DFT results

SnCoFe2 (F-43m), neutral Sn-on-Co antisite, relative to the pure elements, supercell of 32 atoms | r²SCAN | formation energy: 2.3 eV
Ga2Al6As5Sb3 (Cm), neutral Sb-on-As antisite (site 4 of 5), 48-atom cell, from the pure elements | GGA-PBEsol (remark: doubtful: it relaxed to a cell whose proportions differ from the given one's by over 8%) | formation energy: 0.6 eV
V5GaB2 (I4/mcm), neutral B vacancy, 32-atom cell, from the pure elements | HSE (remark: doubtful: it includes the strain energy of another functional's geometry) | formation energy: 3.8 eV
Pt4HfSe10 (P-3m1), neutral Se vacancy defect (site 2 of 5), relative to the pure elements, supercell of 45 atoms | optB88-vdW (remark: doubtful: it includes the strain energy of another functional's geometry) | formation energy: 1.7 eV
Sn3In4Au4Sb (P1), neutral Au vacancy defect (next to 5 In and 3 Sn), relative to the pure elements, supercell of 36 atoms | GGA-PBEsol | formation energy: 1.0 eV
Hf5Ge4 (P63/mcm), neutral Hf vacancy defect (8-fold site), 36-atom supercell, Ge-rich conditions | r²SCAN | formation energy: 1.1 eV
HfVAl2 (P4/mmm), neutral C interstitial, 32-atom cell, from the pure elements | GGA-PBEsol | formation energy: -0.3 eV
In3Pd2Sc3 (P-62m), neutral Pd vacancy defect, relative to the pure elements, supercell of 24 atoms | r2SCAN+SOC | formation energy: 2.1 eV
GaAuTe2 (I-42d), neutral O interstitial, relative to the pure elements, supercell of 32 atoms | r²SCAN | formation energy: -1.0 eV
Ga2NAs (Cm), neutral Ga vacancy defect (next to 1 N), relative to the pure elements, supercell of 32 atoms | r²SCAN | formation energy: 1.8 eV
Ga2Zn3Se6 (R3), neutral Ga vacancy defect (site 2 of 2), relative to the pure elements, supercell of 44 atoms | GGA-PBEsol | formation energy: 4.1 eV
CuLa3N3 (P4/mmm), neutral H interstitial, relative to the pure elements, supercell of 28 atoms | PET-OMat-S (machine-learned potential) | formation energy: -0.4 eV
Zn6Cu5Pd (Cmmm), neutral C interstitial, relative to the pure elements, supercell of 36 atoms | r²SCAN | formation energy: 2.8 eV
Al5Ga2Ca2 (P4/mmm), neutral Al vacancy defect (12-fold site), relative to the pure elements, supercell of 36 atoms | PET-MAD-S 1.6 (machine-learned potential) | formation energy: 0.4 eV
Sn4Rh (C2/m), neutral Sn vacancy defect, 30-atom supercell, Rh-rich conditions | PET-OMat-S (machine-learned potential) (remark: doubtful: the cell, or its vacuum, may be too small for this result) | formation energy: 0.6 eV
TiHfSr2O6 (C2/m), neutral Hf-on-Sr antisite, relative to the pure elements, supercell of 30 atoms | r2SCAN+rVV10 (remark: doubtful: it includes the strain energy of another functional's geometry) | formation energy: 2.6 eV